Simulation summary

glassy InGaZnO4, In atom (bonded to 5 O; 2.78 Å from the defect) at interstitial H (charge -1; as H on metal; nearest metals Zn at 1.7 Å, In at 1.8 Å, Zn at 2.8 Å, In at 2.8 Å and Ga at 2.9 Å)
functional: HSE06 on r2SCAN geometries
remark: such values missed their lab check, which had only other elements; a learned potential made the glass; usually not the lowest form at this charge
C_Q(¹¹⁵In): 260 MHz